Computed values

r²SCAN gives the (001) facet of distrontium rhodate (Sr2RhO4) [I4/mmm, tetragonal] a surface energy per unit area of 0.76 J/m^2. r2SCAN+rVV10 predicts that HgPdSeO6 [P-31c] has a ρ of 7.51 g/cm³ and a cohesive energy (E_coh) of 3.35 eV/atom. HSE06 gives CsTe2S4 [P2_1/c, monoclinic] a calculated band-gap energy of 1.51 eV. HSE06 predicts that RbNa2YI6 [R3] has a calculated direct band gap of 4.52 eV. r2SCAN+rVV10 gives potassium silver telluride (KAg2Te2) [P2_1/m, monoclinic] a volume of 27.8 Å³ per atom. r²SCAN predicts that the K-Au-Sn compound KAu4Sn6 [Fddd, orthorhombic] has a total magnetic moment per atom of 0.00 Bohr magnetons per atom. r²SCAN predicts that calcium platinum germanide (Ca2Pt2Ge) [C2/c, monoclinic] has a ρ of 8.57 g/cm³, a signed distance to the hull of all other phases (positive above) of -23 meV/atom, a cohesive energy (E_coh) of 4.91 eV/atom and a total DOS at the Fermi energy of 0.46 per eV per atom. AFQMC on cohesion (with the RPA's size correction) predicts that rubidium lithium zinc oxide (RbLiZn3O4) [Cm, monoclinic] has an E_coh (AFQMC) of 3.67 eV/atom and a correlation fraction of the cohesive energy (E_coh^corr/E_coh) of 41 %. r2SCAN+U predicts that SrV2O5 [Pmmn] has a shear elastic modulus of 46 GPa and a Young's modulus E of 113 GPa. r2SCAN+rVV10 predicts that NaAl(PO4)F [C2/c, monoclinic] has a shear elastic modulus of 77 GPa and a Young's modulus E of 190 GPa. In the lab, CaGe2O5 (phase not stated) shows a density of 4.86 g/cm³. r²SCAN predicts that triclinic CaGe2O5 has a ρ of 4.85 g/cm³, a signed distance to the hull of all other phases (positive above) of -11 meV/atom and a cohesive energy (E_coh) of 5.29 eV/atom. r2SCAN+DMFT at 600 K with a fixed double counting, paramagnetic predicts that tantalum nickel phosphide (TaNiP) [Pnma, orthorhombic] has a DMFT bandgap E_g in the PM phase of 0.0 eV, a DMFT quasiparticle mass enhancement m*/m_b of 1.07, a DMFT electronic specific heat coefficient per formula unit of 0.7 mJ/(mol K²), a maximum DMFT instantaneous local moment √⟨m_z²⟩ of 0.96 Bohr magnetons and a largest dynamically screened local magnetic moment along a single axis in the paramagnetic phase (DMFT) of 0.00 Bohr magnetons. r²SCAN gives La4Ir6O19 [I23] an energy gain of noncollinear order over the lowest collinear state of 0.0 meV per magnetic atom, a stabilisation energy of non-collinear magnetic order at fixed crystal structure of 0.9 meV per magnetic atom, a stabilisation energy of non-coplanar magnetic order with respect to the lowest-energy planar or collinear order of 0.0 meV per magnetic atom, an energy gain ΔE of the lowest spin order identified, collinear or noncollinear, vs. the candidate's own order of 0.0 meV per magnetic atom, a net magnetisation per magnetic atom with non-collinear spins allowed of 0.33 Bohr magnetons and a magnetisation with non-collinear order allowed of 0.06 T. r²SCAN gives potassium nickel sulfide (KNi2S2) [I4/mmm, tetragonal] a ρ of 4.06 g/cm³, a signed distance to the hull of all other phases (positive above) of 41 meV/atom, a cohesive energy (E_coh) of 3.94 eV/atom and a total DOS at the Fermi energy of 0.58 per eV per atom. In the lab, ZrFe2 (C15 Laves, Fd-3m) shows a density of 7614 kg/m³ (polycrystal, X-ray density). r²SCAN predicts that C14 ZrFe2 [P63/mmc] has a ρ of 7.49 g/cm³, a signed distance to the hull of all other phases (positive above) of -78 meV/atom, a cohesive energy (E_coh) of 5.20 eV/atom and a total DOS at the Fermi energy of 0.57 per eV per atom. AFQMC on cohesion (against r2SCAN+rVV10) gives RaBrCl [Pnma, orthorhombic] a change in cohesive energy on going from DFT to auxiliary-field QMC of -0.07 eV/atom. r2SCAN+U predicts that popovite (Cu5O2(AsO4)2) has a ρ of 5.13 g/cm³ and a signed distance to the hull of all other phases (positive above) of 14 meV/atom. r²SCAN predicts that thorium chromium silicide (ThCr2Si2) [I4/mmm, tetragonal] has a volume of 17.9 Å³ per atom. r²SCAN predicts that hafnium cobalt silicide (Hf3Co4Si4) [Immm, orthorhombic] (without spin polarization) has a heat of formation of -0.73 eV/atom. HSE06 gives LaBi3Te6 [P21/m] a calculated direct band gap of 1.13 eV. r2SCAN+rVV10 gives the (100) surface of Tl3S2 [Pm] a surface energy per unit area of 0.35 J/m^2. r2SCAN+rVV10 predicts that barium strontium bismuth oxide (Ba2Sr2Bi2O) [I4/mmm, tetragonal] has a total magnetic moment per atom of 0.00 Bohr magnetons per atom. an optimally tuned hybrid with spin-orbit coupling gives K2GeSe3 [P-1] a calculated band-gap energy of 3.67 eV. r²SCAN predicts that the Mg-In compound Mg3In5 [I4/mmm, tetragonal] has a bulk modulus of 46 GPa.